Computed values

| Crystal | Symmetry | Functional | Remark | Result |
|---|---|---|---|---|
| LaInTe2 | Amm2 | r2SCAN + spin-orbit coupling | The undoped crystal's own electrons and holes change the coefficient by 10 μV/K or more up to 10¹⁹ per cm³ at 600 K and up to 10²⁰ at 900 K, and the second set's often at heavier doping and lower temperature too. Those values, of which some even have their sign reversed, hang on the gap, and on giving electrons and holes the same relaxation time. r2SCAN usually makes a gap too narrow. HSE06 gives these bands a gap of 0.41 eV | intrinsic thermopower at room temperature -228 uV/K; intrinsic thermopower at 600 K -100 uV/K; intrinsic thermopower at 900 K -48 uV/K |
| pyrargyrite (Ag3SbS3) | R3c | r2SCAN + spin-orbit coupling | - | intrinsic thermopower at 600 K -63 uV/K; intrinsic thermopower at 900 K -9 uV/K |
| Ba2SnSbAs | P21/m | r2SCAN + spin-orbit coupling | The undoped crystal's own electrons and holes change the coefficient by 10 μV/K or more up to 10¹⁹ per cm³ at 300 K, up to 10²⁰ at 600 K and up to 10²⁰ at 900 K, and the second set's often at heavier doping and lower temperature too. Those values, of which some even have their sign reversed, hang on the gap, and on giving electrons and holes the same relaxation time. r2SCAN usually makes a gap too narrow. HSE06 gives these bands a gap of 0.28 eV | intrinsic thermopower at room temperature -131 uV/K; intrinsic thermopower at 600 K -107 uV/K; intrinsic thermopower at 900 K -105 uV/K |
| Ba2SiP2 | P21/c | HSE06 + spin-orbit coupling | - | intrinsic thermopower at 600 K -253 uV/K; intrinsic thermopower at 900 K -230 uV/K |